DFT results

With r²SCAN, we obtain for W5AuBi (space group P3m1) a V/N of 19 Å^3/atom.
With r2SCAN+U, we obtain for Zn5Co2O8 (space group R3m) a V/N of 11 Å^3/atom.